Computed values

a mean-field microkinetic model on RPBE//rev-vdW-DF2 (worse than guessing on published processes) run on thermal ALD of Ru on Ru(0001) using Ru3(CO)12 and CH3CH2OH, doses: 10 Pa for 2 s then 100 Pa for 10 s, with 5 s purges (remark: this model missed its lab check; the model has no sink for the precursor's carbon, so any that stays limits growth; unlimited, CVD-like growth from an endless supply of gas) finished: net Ru growth per cycle (100 °C) = 1200 atoms/nm²